crystal & symmetry & case & method & remark & ΔE$_{f}$ [eV] \\
\hline
GaAl$_{2}$N$_{2}$As & P1 & neutral aluminum monovacancy (VAl) (next to 1 N), relative to the pure elements, supercell of 24 atoms & HSE06 hybrid DFT & doubtful: it includes the strain energy of another functional's geometry & 2.4 \\
ordered Ga$_{0.375}$Al$_{0.625}$P$_{0.5}$As$_{0.5}$ & R3m & neutral aluminum monovacancy (VAl) (site 3 of 5), relative to the pure elements, supercell of 48 atoms & PET-OMat-S (machine-learned potential) & - & 4.8 \\
Sc$_{3}$As$_{2}$Te & I4/mmm & neutral native scandium interstitial (Sc$_{i}$), relative to the pure elements, supercell of 30 atoms & DFT-LDA & doubtful: it includes the strain energy of another functional's geometry & 2.4 \\
NaTi$_{5}$Se$_{8}$ & C2/m & neutral selenium monovacancy (VSe) (site 3 of 4), relative to the pure elements, supercell of 28 atoms & MACE-MPA-0 (machine-learned potential) & - & 3.0 \\